Computed values

| Compound | Symmetry | System | Theory | Result |
|---|---|---|---|---|
| nickel disilicide | Fm-3m, no. 225 | vacancy-mediated migration of Bi, on the Si sublattice, in a pair with one Si vacancy | DFT-r2SCAN | Bader charge of Bi (at the transition state) 0.38 e; magnetic moment of Bi (at the transition state) 0 μB; relaxation volume (at the transition state) 10.7 Å³; shortest Bi-Ni distance (at the transition state) 2.49 Å; shortest Bi-Si distance (at the transition state) 2.83 Å |
| titanium(IV) carbide | Fm-3m, no. 225 | Bi dopant on a Ti site | DFT-r2SCAN | Bader charge of Bi 1.63 e; magnetic moment of Bi 0 μB; relaxation volume 10.7 Å³; shortest Bi-C distance 2.27 Å |
| dipalladium silicide | P-62m, no. 189 | vacancy-mediated migration of Bi, on the Pd sublattice, in a pair with one Pd vacancy | DFT-r2SCAN | Bader charge of Bi (at the transition state) 0.60 e; magnetic moment of Bi (at the transition state) 0 μB; relaxation volume (at the transition state) 14.9 Å³; shortest Bi-Pd distance (at the transition state) 2.70 Å; shortest Bi-Si distance (at the transition state) 2.97 Å |
| molybdenum hemicarbide | Pbcn, no. 60 | vacancy-mediated migration of Bi, replacing molybdenum, paired with a molybdenum vacancy, with a < c < b | DFT-r2SCAN | Bader charge of Bi (at the transition state) 0.50 e; magnetic moment of Bi (at the transition state) 0 μB; relaxation volume (at the transition state) 6.7 Å³; shortest Bi-C distance (at the transition state) 2.36 Å; shortest Bi-Mo distance (at the transition state) 2.95 Å |
| titanium(III) nitride | Fm-3m, no. 225 | vacancy-mediated migration of Bi, on the Ti sublattice, in a pair with one Ti vacancy | DFT-r2SCAN | Bader charge of Bi (at the transition state) 1.68 e; magnetic moment of Bi (at the transition state) 0 μB; relaxation volume (at the transition state) 17.3 Å³; shortest Bi-N distance (at the transition state) 2.19 Å |
| elemental rhodium | Fm-3m, no. 225 | vacancy-mediated migration of Bi, on the Rh sublattice, in a pair with one Rh vacancy | DFT-r2SCAN | Bader charge of Bi (at the transition state) 0.66 e; magnetic moment of Bi (at the transition state) 0 μB; relaxation volume (at the transition state) 6.7 Å³; shortest Bi-Rh distance (at the transition state) 2.68 Å |